Computed values

formula; system; theory; remark; result
F⁻-induced Sc–O bond scission in the Sc2O3 model cluster Sc(OH)2(H2O)-OSc(OH)2(H2O) in water; 3 additional explicit water molecules, 1 M etchant, pathway in which the metal first binds the incoming group; ωB97M-V/SMD//B3LYP-D4; "this method missed its lab check; includes the metal's uptake of water; the metal may hold too few waters; forms with a further bridge, which can be much lower, were left out"; "ΔG(separated reactants → reactant complex) at 25 °C -44.3 kJ mol⁻¹; Gibbs energy of activation Δ‡G for TS1 measured from the isolated reactants (formation of the Sc-F bond, 25 °C) -5.0 kJ mol⁻¹; ΔG(separated reactants → intermediate) at 25 °C, with the bond still intact and a new ligand other than water on the metal -82.2 kJ mol⁻¹; Gibbs free energy of TS2 (Sc–O bond cleavage) relative to the separated reactants at 25 °C -34.5 kJ mol⁻¹; relative Gibbs energy of the post-reaction complex (25 °C, separated reactants as zero) -36.7 kJ mol⁻¹"
HF-assisted Ge-Si hydrolysis step in aqueous etching of SiGe (modeled by the Ge(SiH3)(OH)2-SiH3 cluster); adduct-free direct pathway, 1 M etchant, 3 added explicit waters; ωB97M-V/SMD//B3LYP-D4; this method missed its lab check; "ΔG(separated reactants → reactant complex) at 25 °C 19.6 kJ mol⁻¹; transition-state free energy relative to infinitely separated reactants at 25 °C (Ge–O bond forms as Ge–Si bond breaks, with H transfer) 162.3 kJ mol⁻¹; relative Gibbs energy of the post-reaction complex (25 °C, separated reactants as zero) -6.5 kJ mol⁻¹"